First-principles data

Within DFT-r2SCAN, InAl3NSb3 (R3m) is found to have an average volume per atom of 26 Å^3/atom.